crystal; system; functional; remark; C 1s core-electron binding energy shift (ΔCEBE) from C attached to H and 2 O in gaseous HCOOH [eV]; carbon 1s shift, final-state (screening) part, relative to C bonded to H and 2 O in gaseous HCOOH [eV]
low-cristobalite SiO₂ (101) facet terminated by single silanols at 4.9/nm²; "C atom (in C7H17HfN2O2; bonded to H and 2 O) of the adsorbed product of the step O-Hf(NEtMe)3* + HCOOH → O-Hf(NEtMe)2(O2CH)* + HNEtMe (earlier: Hf(NEtMe)4 binds at O-H and loses NEtMe as HNEtMe), coverage 0.61 per nm²"; r²SCAN ΔSCF on r²SCAN+rVV10 geometries; "not checked against measurements; the product may have lower forms; less sure, as electrons probably drifted into a level that the hole pulls down"; -1.32; -2.20